First-principles data

Formula & System & Theory & Remark & Shortest bond length Si-O [Å] & Longest bond length Si-O [Å] & Bond length Si-C (to the adsorbate) [Å] \\
\hline
amorphous SiO2 with 4.1 Si-CH3 per nm² & surface Si atom (bonded to 4 O, and to C of the adsorbate; 3.3 Å below the adsorbate-free surface's top heavy atom) beside intact adsorbed 1,3-dimethylimidazol-2-ylidene, coverage 0.69 per nm² & r2SCAN+rVV10 & one small patch, and a learned potential made the glass & 1.67 & 1.72 & 2.02 \\